{"compound": "Ba₅GeN₂", "space_group": "Pm", "system": "without spin polarization", "method": "r2SCAN meta-GGA", "cell volume per atom [Å^3/atom]": 35}